Calculated properties

Crystal & Space group & System & Method & Remark & Result \\
\hline
Cs3SO4F & P-43m & - & vdW-DF2 & doubtful & hole effective mass (harmonic mean over directions) 2.598 m0 \\
C11b Cr$_{2}$Al & - & +2% uniaxial strain along [100], other dimensions held & DFT-PBEsol & - & lowest optical phonon frequency at Γ (imaginary shown as negative) 208.5 cm-1 \\
cubic CaZrO$_{3}$ & - & - & DFT-HSE06 & - & lowest optical phonon frequency at Γ (imaginary shown as negative) -168.0 cm-1 \\
Ge$_{2}$BiInTe$_{5}$ & Cm, No. 8 & - & DFT (LDA) & doubtful: the gap is so narrow that the bands may be inverted & effective mass of electrons 0.32 m0 \\
BaLaCu$_{2}$Ge$_{2}$ & P4mm, No. 99 & - & DFT-r2SCAN & - & density of electronic states g(E) within roughly 0.2 eV on either side of the Fermi level 0.419 states/eV per atom; ħω_p (directional average) 2.740 eV; ω$_{p}$ (basal plane) 3.309 eV; Drude plasma energy ħω_p along the c axis 0.789 eV; orientationally averaged ρλ figure of merit 29.29 10⁻¹⁶ Ω m²; bulk resistivity × MFP, basal plane 20.16 10⁻¹⁶ Ω m² \\
D022 NbNi$_{3}$ & - & -0.5% uniaxial strain along [110] & DFT-r2SCAN & - & density of electronic states g(E) within roughly 0.2 eV on either side of the Fermi level 0.395 states/eV per atom; average v$_{F}$ 4.221 10⁵ m/s; total energy per atom referenced to zero strain 0.264 meV/atom; uniaxial stress (+ tensile, − compressive) -1.413 GPa \\
SrZnP & C2/m, No. 12 & - & DFT-PBEsol & - & calculated energy gap 0.54 eV \\
Au$_{2}$AgGa & I4/mmm, No. 139 & - & WC & - & density of electronic states g(E) within roughly 0.2 eV on either side of the Fermi level 0.339 states/eV per atom; average v$_{F}$ 10.52 10⁵ m/s \\
Sc$_{2}$RuCo & P4/mmm, No. 123 & - & BEEF-vdW & - & density of electronic states g(E) within roughly 0.2 eV on either side of the Fermi level 0.615 states/eV per atom; average v$_{F}$ 4.063 10⁵ m/s \\
Mg$_{2}$CdO$_{3}$ & P4/nmm, No. 129 & - & WC & doubtful: it includes the strain energy of another functional's geometry & formation energy from the elements -2.24 eV per atom \\
Sb2SSe2 & Pnnm & - & MACE-MPA-0 (machine-learned potential) & - & formation energy from the elements -0.20 eV per atom \\
SrMg$_{2}$Y & P4/mmm, No. 123 & - & BLYP & - & density of electronic states g(E) within roughly 0.2 eV on either side of the Fermi level 1.034 states/eV per atom; average v$_{F}$ 2.630 10⁵ m/s; ħω_p (directional average) 2.854 eV; ω$_{p}$ (basal plane) 3.134 eV; Drude plasma energy ħω_p along the c axis 2.188 eV; orientationally averaged ρλ figure of merit 18.40 10⁻¹⁶ Ω m² \\
CaMgSe$_{2}$ & R3m, No. 160 & - & DFT-r2SCAN & - & cell length a 3.968 Å; cell parameter along the c axis 20.58 Å; ρ$_{calc}$ 3.946 g/cm^3; average distance from each atom to its closest neighbor 2.807 Å \\
NaInTe$_{2}$ & I$\bar{4}$2d, No. 122 & - & PET-OMat-S (machine-learned potential) & - & C44 9.89 GPa; Poisson's ratio (Hill) 0.356; v$_{L}$ (polycrystal) 2.676 km s⁻¹; transverse acoustic velocity v$_{T}$ in polycrystalline form 1.265 km s⁻¹; Debye temperature derived from elastic moduli 124.1 K \\
TiV5C3 & R3 & - & DFT-PBEsol & - & formation energy from the elements -0.55 eV per atom \\
ZnCN$_{2}$ & I$\bar{4}$2d, No. 122 & -1.5% uniaxial strain along [110] & DFT-PBEsol & - & total energy per atom referenced to zero strain 0.499 meV/atom; uniaxial stress (+ tensile, − compressive) -0.811 GPa \\
Zr$_{3}$Si$_{3}$N$_{8}$ & R$\bar{3}$m, No. 166 & - & DFT-PBEsol & - & B$_{0}$ 231 GPa \\
VRh & Pm$\bar{3}$m, No. 221 & - & AM05 & - & density of electronic states g(E) within roughly 0.2 eV on either side of the Fermi level 1.595 states/eV per atom; average v$_{F}$ 2.940 10⁵ m/s; spin polarization ratio near the Fermi energy 45.97 %; largest local magnetic moment (spin contribution) 1.072 μ_B \\
FeAu$_{7}$ & Fm$\bar{3}$m, No. 225 & - & DFT-HSE06 & not the ground state & calculated energy gap 0.00 eV \\
Mg4Te3S & Cm & - & DFT-PBEsol & - & atomic volume 30.3 Å³ per atom \\
CsCdP & P63/mmc & - & PET-OMAD-S (machine-learned potential) & - & arithmetic mean of the Voigt and Reuss shear moduli 15.48 GPa; E$_{Hill}$ 38.81 GPa; C11 64.19 GPa; C12 28.54 GPa; C13 10.45 GPa; C33 31.48 GPa \\
Ba2Nb2O7 & C2/m & at 12 GPa & DFT-HSE06 & - & calculated energy gap 4.47 eV \\
HfSnSe$_{3}$Te & P3m1, No. 156 & - & rVV10 & - & lowest optical phonon frequency at Γ (imaginary shown as negative) 21.06 cm-1 \\
hexagonal HfB$_{2}$ & - & - & DFT-r2SCAN & without LO-TO splitting & highest phonon wavenumber at q = 0 (without LO–TO splitting) 816 cm-1 \\